Computed values

crystal & space group & case & functional & remark & result \\
\hline
(110) tetragonal Pt$_{3}$Cu surface & P4/mmm, #123 & 9.7 Å slab & vdW-DF3-opt2 & - & average DOS within approximately ±0.2 eV of the Fermi level 1.392 states/eV per atom \\
Pt2S3Se & C2/m & sheet, 1 layer & r2SCAN+D3(BJ) & - & formation energy per atom -0.39 eV per atom \\
Ag7Cu & Cmmm & - & DFT (PBEsol) & - & formation energy per atom 0.04 eV per atom \\
cubic Cu$_{3}$AsS$_{4}$ & P$\bar{4}$3m, #215 & neutral zinc interstitial, 32 atoms per supercell & DFT (PBEsol) & doubtful: a label or description may not fit the structure that was computed & average DOS within approximately ±0.4 eV of the Fermi level 0.322 states/eV per atom \\